Simulation summary

formula; theory; W_sep [J m⁻²]; minimum distance across the interface d_min [Å]; interface dipole potential [eV]
tetragonal MgF₂(110)/orthorhombic Ba₂ZnBi₂(110) interface; r2SCAN+rVV10; 0.57; 2.57; 1.06